First-principles data

[LDA] ordered Sb2Se1.5Te1.5 (Pm, No. 6): calculated electronic band gap = 0.5 eV; vs measured: Sb2Se1.5Te1.5 (alloy): optical gap = 0.09 eV (optical properties)
[SCAN] Ga2AlN2P (I-4m2, No. 119): calculated electronic band gap = 0.4 eV
[PBE+D3] hexagonal La2O2S (P-3m1), (11-20) surface, 8.1 Å film: calculated electronic band gap = 2.5 eV
[PBE] Cu3Al2 intermetallic (C2/m, No. 12), (001)-oriented surface, 4.3 Å thick: calculated electronic band gap = 0.0 eV; vs measured: bulk Cu3Al2 (δ): band gap = 0 eV (metallic, no gap)